Se$_{2}$S [C2], at T = 600 K / r2SCAN+rVV10 / lattice thermal conductivity: 0.91 W/(m K) / isotopically pure lattice thermal conductivity: 0.92 W/(m K) / lattice thermal conductivity in 100 nm grains: 0.82 W/(m K) / lattice thermal diffusivity: 0.59 mm²/s / isochoric heat capacity: 1.56 MJ/(m³ K) / heat capacity weighted anharmonic linewidth percent of frequency: 7.5